When LiN3O4·2H2O (space group C2/c) is calculated with G₀W₀@r2SCAN, the calculated minimum direct gap minus fundamental gap from G0W0, excluding exciton binding is 0.06 eV. When Sm5Ag2Sb (space group I4/mcm, No. 140) is calculated with r2SCAN+rVV10, the crystallographic density D_x is 8.17 g/cc, the energy above the lowest-energy combination of other phases is 30 meV atom⁻¹ and the total DOS at the Fermi energy is 0.99 per eV per atom. When RbCuS4 (space group C2/c, No. 15) is calculated with r²SCAN, the atomic volume is 25.2 A^3/atom. When ordered Ba0.25Sr0.75Te0.5Se0.5 (space group P4/nmm, No. 129) is calculated with HSEsol, the calculated direct band gap is 2.05 eV, the calculated band gap including spin-orbit coupling is 1.75 eV, the crystallographic density D_x is 4.89 g/cc and the energy above the lowest-energy combination of other phases is 34 meV atom⁻¹. When a (0001)-oriented Ni6IrZn3Ga2 surface (space group P-3m1, No. 164) is calculated with r²SCAN (remark: on (0001), next to Ir), the E_a(CH4(g) dissociative adsorption, r2SCAN) is 0.79 eV, the transition-state (TS) energy for CH4 splitting at the r2SCAN level is 0.79 eV and the dissociative chemisorption energy of CH4 with fragments on neighbouring sites at the r²SCAN level is 0.44 eV. When CaSi4O9 (space group P321, No. 150) is calculated with r²SCAN, the net magnetic moment μ is 0.00 μB/atom. We ran r²SCAN on a (213)-oriented PdAu surface (space group I4_1/amd, No. 141) and found that its E_surf is 1.46 J m⁻². We ran r2SCAN+rVV10 on Nd2SeS2 (space group Pnma) and found that its bulk modulus is 80 GPa. When pseudobrookite Ga2TiO5 is calculated with r2SCANh, the atomic volume is 11.0 A^3/atom. We ran r2SCAN+rVV10 on a (0001)-oriented Sr3Pb3Bi6Te16 surface (space group R-3m, No. 166) and found that its E_surf is 0.20 J m⁻². When Cu27Pb2Sn24Sb4 (space group R-3m, No. 166) is calculated with r²SCAN, the modulus of rigidity (G) is 35 GPa and the E is 91 GPa. We ran r²SCAN on LiMgN (space group Pnma) and found that its net magnetic moment μ is 0.00 μB/atom. When MgZrO3 (space group R3c, No. 161) is calculated with HSE, the calculated bandgap is 6.51 eV. We ran r²SCAN on BeAl2SnN4 (space group Pmc2_1, No. 26) and found that its enthalpy of formation is -1.02 eV/atom. When SrSi7P10 (space group P1, No. 1) is calculated with r²SCAN, the crystallographic density D_x is 2.69 g/cc, the energy above the lowest-energy combination of other phases is -5 meV atom⁻¹ and the energy of cohesion is 4.14 eV/atom. We ran r²SCAN on Pt4CuAl (space group Cmmm, No. 65) and found that its atomic volume is 14.2 A^3/atom.